Calculated properties

TiRuCoGa (F-43m) by LDA => volume 12.5 A^3/atom
RuAl3 (Cmcm) by r²SCAN+SOC => volume 15.0 A^3/atom
PtAgCu2 (P4mm) by PBEsol => volume 13.6 A^3/atom
Pb3SnSTe3 (R3m), +2% uniaxial strain along [0001] by r²SCAN+rVV10 => volume 31.7 A^3/atom
CdZn4Se4Te (Imm2), pressurized to 1.5 GPa by Stillinger-Weber (force field) => volume 24.3 A^3/atom
Sr2AuSb (P4/mmm) by AM05 => volume 29.8 A^3/atom
YNi2SiP (Fmm2) by rMS-RPBEl => volume 14.4 A^3/atom
In2ZnGeN4 (I-4) by PET-OMAD-S (machine-learned potential) => volume 13.3 A^3/atom
Ta4CoSi (I422), -1.6% uniaxial strain parallel to [110] by HSE03+SOC => volume 15.6 A^3/atom
InGa4P4Sb (R3m) by LDA => volume 22.3 A^3/atom
Sc2C (R-3m) by HISS => volume 17.5 A^3/atom
TiSi2O6 (C2) by r²SCAN => volume 14.3 A^3/atom
HfNb2N (P4/nmm), +3% biaxial strain in the (001) plane by r²SCAN+SOC => volume 15.6 A^3/atom
Al6As5N (P31m) by PET-OMat-S+D3(BJ) (machine-learned potential) => volume 20.0 A^3/atom
MnNiPtAl (F-43m) by HSE06 => volume 13.8 A^3/atom
TaMoSi2As2 (P4mm) by HSE06 => volume 15.5 A^3/atom